Formula & Space group & Functional & Remark & Result \\
\hline
CoRbSe$_{3}$Zr & #11 & r2SCAN+rVV10 & - & hole eff. mass (b direction) 1.6 m₀; effective mass of holes at an angle of 2° to [101] 7.8 m₀ \\
AlHf$_{2}$Sc$_{2}$ & #63 & r2SCAN & - & principal EFG component V$_{zz}$ at the Al site 0.69 ×10²¹ V/m²; EFG asymmetry (Al) 0.21; absolute value of eQV_zz/h at the aluminum nucleus 2.45 MHz; highest nuclear quadrupole resonance frequency of aluminum 0.729 MHz \\
NaMgAuTe2 & P2/c & r2SCAN+rVV10 & - & ΔE$_{hull}$ 47 meV/atom; cohesive energy per atom 3.08 eV per atom; D$_{calc}$ 5.77 g/cm^3; formation energy with SOC -0.709 eV per atom \\
IrMoNb$_{6}$ & #38 & r2SCAN & metallic, and in good metals electrons carry most of the heat & bulk modulus divided by modulus of rigidity 2.75; longitudinal wave velocity 5.56 km/s; transverse sound velocity 2.75 km/s; average sound velocity 3.09 km/s; T$_{D}$ 358 K; amorphous limit of the lattice thermal conductivity 0.93 W/m·K \\